DFT results

SrRhZn intermetallic [P4/nmm], (100) slab, slab thickness = 9.0 Å by r²SCAN+rVV10+SOC (remark: doubtful) => N(E) within ~0.2 eV of E_F 0.308 states/eV per atom
ytterbium aluminum germanide (YbAl2Ge2), (0001)-cut slab, roughly 14 Å in thickness, outermost Al sites occupied by Cd by r²SCAN (remark: doubtful) => N(E) within ~0.2 eV of E_F 0.354 states/eV per atom
Pd2AgSn intermetallic [Fm-3m], (110) slab, slab thickness = 4.5 Å by HSE => N(E) within ~0.2 eV of E_F 0.339 states/eV per atom
NiSeS (001) [P2_13], slab thickness = 14.2 Å by MS-B86bl => N(E) within ~0.2 eV of E_F 0.704 states/eV per atom
FePt5Zn4 [P4/mmm], (110) surface, 6.0 Å film by r²SCAN+rVV10 (remark: doubtful) => N(E) within ~0.2 eV of E_F 0.344 states/eV per atom, near-E_F spin polarization -41.70 %
zirconium carbide (Zr3C) [R-3m], (11-20) slab, slab thickness = 4.9 Å by DFT-LDA => N(E) within ~0.2 eV of E_F 1.323 states/eV per atom
magnesium nickel nitride (MgNiN) [P4/mmm], (110) slab, slab thickness = 6.6 Å by PBEsol+SOC => N(E) within ~0.2 eV of E_F 0.544 states/eV per atom, largest atomic spin magnetic moment 0.299 μ_B, largest single-atom μ_orb (magnitude) 0.033 μ_B
palladium silver boride (Pd6Ag2B) [Fm-3m], (111) slab, slab thickness = 9.3 Å by r²SCAN+SOC => N(E) within ~0.2 eV of E_F 0.354 states/eV per atom